crystal  space group  case  method  remark  result
La6In2CO  Fm-3m  (111) surface, ending in half a plane of O over La3In  DFT-r2SCAN  -  surface formation energy 0.88 J/m^2
tetragonal bismuth oxychloride  -  H interstitial (Hᵢ)  DD-RSH-CAM  -  (+1/−1) CTL above the VBM 3.81 eV; (+1/−1) CTL below the CBM 0.25 eV
CuAlGeS₄  I-4, tetragonal  Cu vacancy (V_Cu)  r2SCAN with HSE06 band edges  -  (0/−1) CTL above the VBM 0.24 eV
Ba₅LaO₆(10-1)  C2/m, monoclinic  terminated by O over Ba₅LaO₄  DFT-r2SCAN  -  direction-averaged surface stress (tensile positive) 1.7 N/m
silver lanthanum tungstate(110)  C2/m, monoclinic  terminated by O over O and LaAgO₂  DFT-r2SCAN  -  vertical relaxation of surface oxygen (negative towards the centre of the slab) -0.09 Å
calcium gallate  Pna2₁, orthorhombic  Ca antisite on the Ga site (Ca_Ga), site 4a at 0.15 0.24 0.35  r2SCAN with HSE06 band edges  -  no-phonon line energy for electron trapping by the defect in charge state 0 3.05 eV; lattice reorganization energy λ (e⁻ capture, initial q = 0) 1.40 eV; average vibrational quantum for electron capture by a centre of charge 0 55 meV; lower-bound Huang-Rhys factor for capture of an electron by the defect with charge 0 25.3; classical ΔEb for nonradiative electron capture at charge 0 0.49 eV; PL peak position for radiative electron capture by the 0 charge state 1.65 eV
Y₃PtAl₃Ge₂(0001)  P-62m, hexagonal  terminated by Y₃Pt over Al₃Ge₂  DFT-r2SCAN  -  vacuum work function 3.56 eV
D022 titanium trialuminide(101)  -  terminated by Al over Al and Ti and, on the other side, terminated by Al over Ti  DFT-r2SCAN  -  avg. surface energy γs 2.01 J/m^2; isotropic part of the mean tensile surface stress 1.5 N/m
diamond-cubic germanium  -  pair made of the F interstitial and the O interstitial (Fᵢ–Oᵢ)  DFT-HSE06  shallow levels aren't counted  upper limit of the stable charge-state range 1 e; minimum stable defect charge q -1 e
β-Ga2O3  C2/m  Mg on Ga's site next to S on O's site  DFT-HSE06  Mg_Ga–S_O(+5) has rearranged away from the named sites; Mg_Ga–S_O(+5) may not be converged; S_O(+4) may not be converged; the host may rearrange around S_O(+4)  binding energy Eb (energy released on pairing) for (Mg_Ga–S_O)⁺⁵ from Mg_Ga⁺¹ + S_O⁺⁴ 3.49 eV
Ca3AsCl3  Pm-3m  Se on As's site, in the growth that favours it most  r2SCAN+rVV10 with HSE06 band edges  -  charge-state +1 formation energy (EF at the VB maximum) -1.78 eV; charge-state 0 formation energy (EF at the VB maximum) 0.85 eV
GdSnO(001)  P4/nmm, tetragonal  terminated by Gd over 2 O  DFT-r2SCAN  -  vacuum work function 3.59 eV
Mg₇Sn(101)  I4/mmm, tetragonal  terminated by half a plane of Sn over Mg  DFT-r2SCAN  -  direction-averaged surface stress (tensile positive) 0.8 N/m
zinc-blende gallium arsenide  F-43m, cubic  Fe hopping between interstitial positions, 1+ charge state, unpaired electrons: 3  DFT-HSE06  The search reached its limit of time before it had tried every likely hop, so a lower path is likelier than usual  3D migration barrier 0.47 eV
double perovskite Ba₂MgMoO₆  -  O vacancy (V_O)  r2SCAN with HSE06 band edges  further charges may be stable  ZPL position for hole capture by a center of charge +1 2.48 eV; lattice relaxation energy for hole capture by the +1 charge state 0.91 eV; average phonon energy for hole capture in charge state +1 72 meV; lower bound to the Huang-Rhys S factor for hole capture at a centre in charge state +1 12.8; classical activation barrier to radiationless hole capture at a centre of charge +1 0.67 eV; free-to-bound emission peak (radiative hole capture, initial q = +1) 1.57 eV
ordered Ga₀.₅Al₀.₅P  R3m, rhombohedral  P antisite on the Al site (P_Al)  r2SCAN with HSE06 band edges  -  no. of unpaired e⁻ (charge +2) 0.00; no. of unpaired e⁻ (charge +1) 1; no. of unpaired e⁻ (charge 0) 0.00; no. of unpaired e⁻ (charge -1) 1
BaCu₆Ge₂S₈  Pbcm, orthorhombic  La-on-Ba substitution (La_Ba)  DD-RSH-CAM  -  (+1/−1) CTL above the VBM 2.24 eV; (+1/−1) CTL below the CBM 0.34 eV
Sr₃GeN₃(01-12)  R-3, rhombohedral  terminated by Sr over N, from the bulk band edges  DFT-HSE06  -  VBM depth below vacuum 3.18 eV
cubic aluminum phosphide  -  Si-on-P substitution (Si_P)  r2SCAN with HSE06 band edges  -  no. of unpaired e⁻ (charge +1) 0.00; no. of unpaired e⁻ (charge 0) 1; no. of unpaired e⁻ (charge -1) 0.00
ZnGaAlO₄  Imma, orthorhombic  Zn vacancy (V_Zn), in the growth that favours it most  r2SCAN with HSE06 band edges  -  charge-state +4 formation energy (EF at the VB maximum) 1.96 eV; charge-state +2 formation energy (EF at the VB maximum) 2.66 eV; charge-state -1 formation energy (EF at the VB maximum) 5.87 eV; charge-state -2 formation energy (EF at the VB maximum) 8.10 eV
2H-molybdenum diselenide  -  Mo vacancy (V_Mo)  r2SCAN+rVV10 with HSE06 band edges  The perfect crystal gains by a distortion that a defect or a carrier set off in another calculation, so it is probably unstable at 0 K, and these numbers are for the undistorted form  no. of unpaired e⁻ (charge +1) 3; no. of unpaired e⁻ (charge 0) 2; no. of unpaired e⁻ (charge -1) 3; no. of unpaired e⁻ (charge -2) 2; no. of unpaired e⁻ (charge -3) 1
4H-Ag  P63/mmc  dilute Mn solute  DFT-r2SCAN  it replaces Ag  ΔH_sol (elemental solute reference) 0.22 eV; solution enthalpy at the solid solubility limit 0.26 eV; volume change of the host lattice -1.1 Å³ per solute atom; impurity magnetic moment 4.4 μB
MgP₂(101)  P4₃2₁2, tetragonal  terminated by MgP over P, from the bulk band edges  DFT-HSE06  -  CBM depth below vacuum 3.42 eV
orthorhombic Sb2Se3  Pnma  Si on Sb's site, site 4c at 0.36 0.25 0.96  r2SCAN+rVV10 with HSE06 band edges  -  (+1/−1) CTL above the VBM 0.96 eV; (+1/−1) CTL below the CBM 0.45 eV